1. alpha-Al₂O₃, substitutional Rh on the Al site (Rh_{Al}), charge -2, spin 1, about C3 symmetry, nucleus: Al with 6 O at 1.78 to 2.00 Å, 3.59 Å from the atom with the most spin, mean of 3 alike: PBEsol on HSE06 geometries (remark: the isotropic part lacks core polarization) isotropic component of the aluminum-27 hyperfine interaction 2.31 MHz, axial part b of the aluminum-27 hyperfine interaction (A∥ = A_iso + 2b) 0.42 MHz
2. fourth transition structure for aqueous hydrolysis of Si-N in Si(NH₂)F₂-N(SiH₃)₂ with help from NH₃, as a cluster model of silicon nitride, 3 further explicit waters, etchant at 1 mol/L, associative path; at this point: Si-O forms: B3LYP-D4/C-PCM Si–N distance to the leaving group 1.766 Å, imaginary frequency magnitude 48 cm⁻¹, bond-forming Si–O distance 2.550 Å, angle between the incoming and leaving groups at the reaction center 175 deg
3. cubic Y₂O₃, substitutional Zr on the Y site neighboring substitutional Ge on the Y site (Zr_{Y}–Ge_{Y}), charge +1, spin 1/2, on the Y site with 6 O at a mean 2.28 Å and the Y site with 6 O at a mean 2.28 Å, about C1 symmetry, nucleus: O with 3 Y at 2.23 to 2.26 Å and 1 Ge at 2.46 Å, 2.46 Å from the atom with the most spin: r²SCAN on HSE06 geometries (remark: this charge is never the stable one) nuclear quadrupole coupling constant of ¹⁷O -1.58 MHz, N↑ − N↓ in the atom's Voronoi cell 0.099 electrons
4. Ti3SiC2 (space group P63/mmc), Os migration by the vacancy mechanism, on Si's site, paired with a vacancy of Si: DFT-r2SCAN (remark: this method missed its lab check; diffusion in real samples may be far faster) Ea for diffusion, equilibrium cv, vs. bulk Si 2.85 eV
5. H₂O₂-mediated Ga-N cleavage of cluster GaCl₂(H₂O)-NHGa(OH)₂(H₂O) (modelling GaN) in aqueous solution, O-O bond kept, 3 extra explicit H2O, [etchant] = 1 M, incoming ligand coordinates to the metal first: LC-ωPBE-D3(BJ)/SMD//B3LYP-D4 (remark: this method missed its lab check; includes the metal's uptake of water; the metal may hold too few waters; forms with a further bridge, which can be much lower, were left out) ΔG of the reactant complex vs. separated reactants (25 °C) 4.8 kJ/mol, Gibbs energy of activation for TS1 measured from the separated reactants (Ga-O formation and H transfer, 25 °C) 39.2 kJ/mol, ΔG(INT) relative to isolated reactants (bond unbroken, new metal-bound group other than H₂O, T = 25 °C) 4.0 kJ/mol, relative free energy of TS2 at 25 °C (Ga-N cleavage, separated reactants taken as zero) 86.4 kJ/mol, relative free energy of the product complex (PC) at 25 °C, with the sum of the isolated reactants set to zero -0.2 kJ/mol
6. the reaction Mo((CH3)3CN)2(N(CH3)2)2* → Mo(CH3C(CH2)(CH3)N)((CH3)3CN)(N(CH3)2)2* + H* on Mo(321) precovered with 5.4 CH3 per nm², 1.67 nm² cell: harmonic transition-state theory on rev-vdW-DF2 (remark: this method missed its lab check on clean surfaces' barriers; the layer rearranges into a higher form than its reference, and a lower one may exist; the search may have missed a lower arrangement of the layer; may be too fast, as any rise to the separated fragments isn't counted) log10 of the reactive sticking probability at 300 °C, assuming no blocking by the layer -1.1
7. layered hexagonal (held flat) AlN with Ca on 16.7% of the cation sites and Zr on 16.7% of the cation sites, clamped to the wurtzite phase's (0001) plane at +2% biaxial strain, one quasi-random Al32Ca8Zr8N48 cell: HSE06 on r²SCAN+rVV10 geometries (remark: not checked against measurements) highest occupied level with respect to that of the wurtzite film, using the anions for alignment 0.42 eV, lowest unoccupied level with respect to that of the wurtzite film, using the anions for alignment -0.55 eV
8. gas-phase conversion of Ga(C₂H₅)(NH₂)₂ to Ga(NH₂)₃ via protonolysis by NH₃ with release of C₂H₆: ωB97M-V//ωB97X-D3(BJ) Eckart tunneling correction factor for the highest transition state at 100 °C 9.4, Eckart tunneling correction factor for the highest transition state at 200 °C 3.3, Eckart tunneling correction factor for the highest transition state at 300 °C 2.1, Eckart tunneling correction factor for the highest transition state at 400 °C 1.7
9. YAl3N4 (space group Cm), vanadium (V, which isn't a vacancy) on Y's site, an ordered alloy: DD-RSH-CAM (remark: less sure for a partly filled d or f shell; this method missed its lab check) ε(2+/+) − Ev 1.32 eV, Ec − ε(2+/+) 2.94 eV, ε(+/0) − Ev 2.41 eV, Ec − ε(+/0) 1.84 eV
10. reactant complex of the gas-phase abstraction WH2Cp2 + Br → WHCp2 + HBr, doublet spin state: r²SCAN-D4//ωB97X-D3(BJ) (remark: not checked against measurements; strong spin-orbit coupling is left out) ΔH_298 with respect to the isolated reactants -132.7 kJ/mol
11. deposition of solid W from gaseous WO₂Cl₂ and H₂ by WO₂Cl₂ + 3 H₂ → W + 2 HCl + 2 H₂O, with all other species gaseous: optB88-vdW//rev-vdW-DF2 (remark: this method missed its lab check, putting depositions too far uphill) ΔE_elec of reaction 1.15 eV, reaction Gibbs energy at 200 °C with all gaseous species at partial pressures of 1 bar 1.37 eV, reaction Gibbs energy at 300 °C with all gaseous species at partial pressures of 1 bar 1.34 eV, reaction Gibbs energy at 400 °C with all gaseous species at partial pressures of 1 bar 1.32 eV
12. a-InGaZnO (In:Ga:Zn = 5:1:3), Zn atom (bonded to 4 O at 1.90 to 1.99 Å), non-defective cell, melt-quench realization 6: DFT-r2SCAN (remark: such values missed their lab check; a learned potential made the glass) ⁶⁷Zn NMR quadrupolar coupling parameter C_Q -16.0 MHz, EFG asymmetry parameter η 0.57
13. antiparallel bilayer of WGe2N4 in AbBcBbA BaAcAaB stacking, bottom-up stacking notation, uppercase anions: DFT (LDA) (remark: not checked against measurements) interlayer distance between facing atomic planes 2.728 Å, interlayer shear mode (SM) frequency for rigid layers 20.3 cm⁻¹, interlayer breathing frequency ωLB in the rigid-layer model 25.6 cm⁻¹
14. NH₂NH adsorbed on the Rh(211) surface precovered with 5.6 × 10^14 Cl atoms/cm², periodic surface cell of 1.07 square nanometres: rev-vdW-DF2 minimum bond length from adsorbed-species nitrogen to surface rhodium 2.03 Å, longest N-H bond length in the adsorbate 1.05 Å, adsorbate N–N bond length 1.44 Å
15. quartz (SiO₂) (space group P3₂21, trigonal), substitutional Sn on the Si site neighboring substitutional S on the O site (Sn_{Si}–S_{O}), spin-polarized, total moment 1 μB at charge state +1 and 0 μB at charge state 0: DFT-r2SCAN (remark: from an extrapolated curve; such values missed their lab check) lattice relaxation energy in charge state +1, starting from the relaxed structure of charge state 0 0.88 eV, mean number of phonons emitted (Huang–Rhys factor) on relaxing in charge state +1 from the charge 0 geometry 36
16. germanium (100)-(2×1) surface whose dimers each carry one OH and one H, with OH always on the same side of the row, etch step (*Ge)2(*GeH)Ge(OH) + HCl(g) → (*Ge)2(*GeH)GeCl + H2O(g) (HCl replacing OH), reacting Ge with initial Ge–O 1.80 Å and Ge–Ge 2.44, 2.45, 2.52 Å, 1.80 Å bond cleaved, 1.28 nm² supercell: rev-vdW-DF2//r²SCAN+rVV10 (remark: not checked against measurements; a proton is already shared or passed in the adsorbed state) pre-reaction adsorption energy (negative = favorable) -0.82 eV
17. near-interface Si dangling bond backed by three O, SiO₂ on Si₀.₅Ge₀.₅(001) strained to Si, 3.6 Å into the amorphous SiO2 from interface 2, total charge 0, reaction: Si-Cl + H2O → Si-OH + HCl: r²SCAN+rVV10 + transition-state theory with a kT/h prefactor (remark: one path at one site in one model; the reactants have a lower arrangement; not checked against measurements) log10(kf/s⁻¹) with zero-point energy correction at 125 °C -1.3, log10(kf/s⁻¹) with zero-point energy correction at 400 °C 4.7
18. hydroxylated monoclinic HfO2(-111), with 2.3 terminal OH and 2.3 bridging OH per nm², band of the Hf-O stretch of O bonded to Hf and Si (the higher in wavenumber of 2 such; one mode per cell) at the reacting site after the step O-H* + SiH3(NSi2H6) → O-SiH3* + disilazane, 1.3 nm² cell: r²SCAN+rVV10 (remark: the product may have lower forms) avg. bond length (stretching bonds) 2.029 Å, interatomic force constant along the bond axis, from the Cartesian Hessian 11.4 eV/Å², assigned motion's contribution to the vibrational band 51 %
19. tetragonal Ti₂CN (space group I4₁/amd, tetragonal), Os interstitial (Osᵢ), ordered alloy: RPBE on r²SCAN geometries (remark: not checked against measurements) dissolution energy of Os, referenced to bulk Os 9.42 eV
20. diffusion of the pair of substitutional S and a vacancy on Si sites along the (112)[1-10] symmetric tilt grain boundary in C11b WSi2: RPBE (remark: not checked against measurements) energy of the defect at the boundary minus that of the same defect in bulk WSi₂ -2.12 eV
21. indium gallium oxide (amorphous, 1 In per 5 Ga), O atom (bonded to 3 Ga; 3.07 Å from the defect) at interstitial H (charge -1; as a hydroxyl; nearest metals Ga at 2.3 Å, Ga at 2.7 Å, Ga at 2.7 Å, Ga at 2.7 Å and In at 2.8 Å): DFT-r2SCAN (remark: not checked against measurements; a learned potential made the glass; metals trap two of the electrons, and in HSE06 such forms are almost never as stable as charge +1; includes a lasting rearrangement of the glass; without the cell's charged background, about 0.2 eV higher per unit of positive charge; with the core hole its sign may differ) O 1s XPS binding energy shift (initial-state approximation) referenced to the mean of all O sites in the defect-free film -0.31 eV, initial-state O 1s core-level binding energy shift relative to the same atom in the defect-free structure -0.25 eV
22. amorphous Ir45Ta30N25, melt-quenched: DFT-PBEsol (remark: a learned potential made the glass) density (ρ) 17.1 g/cc
23. bare monoclinic ZrO2(-111), Si atom (bonded to 4 H, and to O of the surface) of intact adsorbed SiH4, coverage 0.75 per nm²: PBEsol ΔSCF on r²SCAN+rVV10 geometries (remark: its lab check passed, but had no case like this; at best metastable, as a reacted form is lower) EB(Si 2p3/2) (adsorbate-free surface E_vac = 0, calibrated to one experimental line) 105.49 eV
24. hexagonal Co (space group P6₃/mmc, hexagonal), step edge parallel to [1-210] (vicinal tilt toward (10-10)) between (10-11) terraces, monolayer-high step on the unreconstructed (20-21) vicinal surface, 8.0 Å wide terraces with closely spaced top two planes, edge termination second lowest in PBEsol energy, with 6-fold coordinated Co as its least coordinated atom: LDA on rescaled PBEsol geometries (remark: such dipoles came out smaller than the few measured ones) step-edge dipole p_step per unit cell along the step (positive if the work function drops) 0.204 D